Calculated properties

A dilute Cu impurity in Ti4C3N (space group Pm-3m) was studied in DFT (r2SCAN) (remark: it replaces N; with a chemical potential of -3.18 eV for the replaced atom), where its heat of solution from its element equals 2.60 eV.